| Formula | Space group | Method | Result |
|---|---|---|---|
| In3AsTeSe2 | Cm | r2SCAN+rVV10 | single-crystal elastic constant C46 5.5 GPa |
| V2Mn3Si3O12 | P-1 | r2SCAN+U | single-crystal elastic constant C45 -6.5 GPa; single-crystal elastic constant C46 -1.8 GPa; single-crystal elastic constant C56 0.7 GPa |
| CaAuInGa | Cmc21 | r2SCAN | single-crystal elastic constant C11 129 GPa; single-crystal elastic constant C12 42.6 GPa; single-crystal elastic constant C13 59.8 GPa; single-crystal elastic constant C22 119 GPa; single-crystal elastic constant C23 34.5 GPa; single-crystal elastic constant C33 98.0 GPa |
| TiCrTe4 | P2/m | r2SCAN+rVV10 | single-crystal elastic constant C11 63.8 GPa; single-crystal elastic constant C12 18.9 GPa; single-crystal elastic constant C13 22.2 GPa; single-crystal elastic constant C22 74.6 GPa; single-crystal elastic constant C23 19.5 GPa; single-crystal elastic constant C33 33.1 GPa |
| Bi7Sb3 | R3m | r2SCAN+rVV10 | single-crystal elastic constant C11 84.8 GPa; single-crystal elastic constant C12 26.4 GPa; single-crystal elastic constant C13 24.5 GPa; single-crystal elastic constant C33 35.4 GPa; single-crystal elastic constant C44 18.9 GPa; single-crystal elastic constant C14 13.0 GPa |
| Pd2CeSi2 | I4/mmm | r2SCAN | single-crystal elastic constant C11 197 GPa; single-crystal elastic constant C12 63.5 GPa; single-crystal elastic constant C13 104 GPa; single-crystal elastic constant C33 215 GPa; single-crystal elastic constant C44 73.1 GPa; single-crystal elastic constant C66 48.9 GPa |
| Al3PtY3Si2 | P-62m | r2SCAN | single-crystal elastic constant C11 161 GPa; single-crystal elastic constant C12 69.8 GPa; single-crystal elastic constant C13 68.2 GPa; single-crystal elastic constant C33 208 GPa; single-crystal elastic constant C44 100 GPa |
| CoAgPO4 | P-1 | r2SCAN+U | single-crystal elastic constant C44 35.6 GPa; single-crystal elastic constant C55 27.8 GPa; single-crystal elastic constant C66 24.2 GPa; single-crystal elastic constant C14 10.1 GPa; single-crystal elastic constant C15 -11.9 GPa; single-crystal elastic constant C16 10.8 GPa |
| Al11PtCa | C2/m | r2SCAN | single-crystal elastic constant C46 -5.9 GPa |
| F-samarium disilicate | - | r2SCAN | single-crystal elastic constant C44 62.6 GPa; single-crystal elastic constant C55 41.2 GPa; single-crystal elastic constant C66 25.2 GPa; single-crystal elastic constant C14 2.4 GPa; single-crystal elastic constant C15 24.3 GPa; single-crystal elastic constant C16 7.5 GPa |
| SrSi7P10 | P1 | r2SCAN | single-crystal elastic constant C45 -6.8 GPa; single-crystal elastic constant C46 5.9 GPa; single-crystal elastic constant C56 -5.3 GPa |
| Ni4MgLa2Si3 | P-4m2 | r2SCAN | single-crystal elastic constant C11 196 GPa; single-crystal elastic constant C12 53.3 GPa; single-crystal elastic constant C13 95.2 GPa; single-crystal elastic constant C33 156 GPa; single-crystal elastic constant C44 53.3 GPa; single-crystal elastic constant C66 30.1 GPa |